When the band of the N-H stretch of hydrogen-bonded NH2 bonded to Si (the higher in wavenumber of 2 such; one mode per cell) at the reacting site after the step N-Hf(NH2)(NMe2)2* + NH3 → N-Hf(NH2)2(NMe2)* + HNMe2 (earlier: Hf(NMe2)4 binds at N-H and loses NMe2 as HNMe2, then NH3 replaces the grafted group's NMe2 with NH2, releasing HNMe2) on β-Si3N4(0001) with NH2 and NH coverages of 6.0 and 6.0 nm⁻² (1.5 nm² cell) is calculated with PBEsol (remark: such values missed their lab check in r2SCAN+rVV10; another conformer than in r2SCAN+rVV10; the product may have lower forms), the wave number (harmonic) is 3438 cm^-1.
We ran r2SCAN molecular dynamics on the recoil ejection of Mg from the surface of clean MgO(100) (kick 50° from the outward normal at a random open azimuth to the Mg atom, which has 5 Mg-O bonds to the surface and lies 0.04 Å below the highest atom, 1.41 nm² cell at 0 K, one trajectory after a recoil of 18.21 eV) and found that its pull-back force on Mg at 60.93 fs is 1.82 eV/Å, its pull-back force on Mg at 80.39 fs is 0.77 eV/Å and its pull-back force on Mg at 106.52 fs is 0.31 eV/Å.
We ran rev-vdW-DF2 + harmonic transition-state theory on H out-diffusion at the stepped Ir(211) surface (the most weakly bound atom of an adsorbed layer of 15.1 H atoms/nm² (11 per cell), with the others left on the surface, from its most stable site up to 2.15 Å deep to that on the surface, no tunneling) (remark: not checked against measurements; a lower route may have been missed; almost no barrier, so only a formal rate) and found that its common logarithm of the first-order rate constant (s⁻¹) at 200 °C is 12.5, its common logarithm of the first-order rate constant (s⁻¹) at 300 °C is 12.6 and its common logarithm of the first-order rate constant (s⁻¹) at 400 °C is 12.7.
We ran r²SCAN on Ag on Al's site in α-Al2O3 [R-3c] (net spin 0 μB at charge +2 and 1 μB at charge +1) (remark: such energies were too low in their lab check) and found that its vertical emission energy for recombination of a conduction band electron with the defect in charge state +2 is 5.95 eV and its Franck-Condon photoionization energy for hole release from charge +2 is 1.20 eV.
When a surface O atom (bonded to Si, and to Ga of the adsorbate; 0.3 Å below the adsorbate-free surface's top heavy atom) beside the adsorbed product of the step O-GaEt2* → O-GaHEt* + CH2=CH2 (earlier: GaEt3 binds at O-H and loses Et as C2H6) on silanol-terminated SiO2 (α-cristobalite, (101) face) with 4.9 single ≡Si–OH sites per nm² (coverage 0.61 per nm²) is calculated with PBEsol ΔSCF on r2SCAN+rVV10 geometries (remark: its lab check passed, but had no case like this; the product may have lower forms), the O 1s core-level binding energy (CLBE, from the surface's pre-adsorption vacuum level, aligned to one measured peak) is 536.44 eV and the EB(O 1s) − EB(substrate O 1s) is -1.50 eV.
We ran RPBE on rescaled r2SCAN geometries on a pair of substitutional Al and Ti atoms on the Mo sublattice of molybdenum [Im-3m] (108-site supercell, 4.47 Å apart, on lattice sites 4.46 Å apart, sharing 2 host neighbours) (remark: the same calculation in r2SCAN missed its lab check on indium's pairs in Cu and Ag) and found that its pair binding energy (positive when binding is favorable) is -0.050 eV.
We ran LAK on r2SCAN geometries on an O atom (bonded to 2 In and 1 Zn; 3.49 Å from the defect) at interstitial H (charge +1; as a hydroxyl; nearest metals Ga at 2.5 Å, In at 2.6 Å, In at 2.7 Å, Ga at 2.9 Å and Zn at 3.0 Å) in amorphous In-Ga-Zn oxide (In:Ga:Zn = 1:1:2) (remark: such values missed their lab check; a learned potential made the glass) and found that its ¹⁷O QCC (C_Q) is 5.09 MHz.
When the reaction CaCl2(TMEDA)* + 2 H* (on O) → Ca vacancy holding 2 H + CaCl2(TMEDA)(g) (TMEDA = tetramethylethylenediamine) at a top Ca atom (originally bonded to 5 O) on clean CaO(100) surface (1.37 nm² cell) is calculated with HSE06-D3(BJ)//r2SCAN+rVV10 (remark: not checked against measurements; a state may be metastable), the energy to desorb the etch product is 3.86 eV.
We ran r2SCAN + harmonic transition-state theory on a Si3≡C• dangling bond near the SiO2/4H-SiC polar-face interfaces, model 3 (0.8 Å into the 4H-SiC from interface 2, the C face, (000-1), of 4H-SiC against SiO2, total charge 0, reaction: C• + H2 → C-H + H) (remark: one path at one site in one model; only H's modes are counted; no tunnelling; the same calculation in HSE06 missed its lab check) and found that its H/D KIE for the forward step at 125 °C is 4.3 and its hydrogen/deuterium rate ratio of the back reaction at 125 °C is 2.7.
We ran rev-vdW-DF2 on TiBr4 adsorbed on Al-terminated Al3Ti(110) precovered with 7.1 Br per nm² (1.4 nm² cell) (remark: the surface itself rearranges; the layer has a lower arrangement that the search missed; may include a further rebuilding of the surface) and found that its Bader net charge Q_ads is -0.01 e, its adsorption-induced work function change is -0.05 eV and its upper end of the adsorbate's harmonic vibrational spectrum is 386 cm^-1.
We ran HSE06 at r2SCAN's lattice on Mg on Al's site next to N on O's site in rhombohedral LaAlO3 [R-3c] (charge +2, C1 symmetry, local vibrational mode: the 2nd highest of 2 found about its light atoms) (remark: its lab check passed, but had no case like this) and found that its wave number within the harmonic approximation is 888 cm^-1.
We ran r2SCAN molecular dynamics on the recoil ejection of InCl from the surface of rearranged form of amorphous InGaZnO4 with OH, then modified (added HCl: 0.9 per nm²) (kick along the outward normal to the group InCl as a whole, which has 5 In-O bonds to the surface and whose In lies 1.94 Å below the highest atom, 1.16 nm² cell at 0 K, one trajectory after a recoil of 10.08 eV, the departing fragment being the kicked atoms with any ligands that hung on them, less any that have broken away) (remark: may be off, as the trajectory didn't conserve energy well; a learned potential made the glass) and found that its magnetization inside the outgoing fragment's atomic spheres at 14.8 fs is 0.00 Bohr magnetons, its magnetization inside the outgoing fragment's atomic spheres at 29.8 fs is 0.00 Bohr magnetons, its magnetization inside the outgoing fragment's atomic spheres at 47.8 fs is 0.00 Bohr magnetons, its magnetization inside the outgoing fragment's atomic spheres at 67.3 fs is 0.00 Bohr magnetons, its magnetization inside the outgoing fragment's atomic spheres at 94.3 fs is 0.00 Bohr magnetons and its magnetization inside the outgoing fragment's atomic spheres at 128.8 fs is 0.00 Bohr magnetons.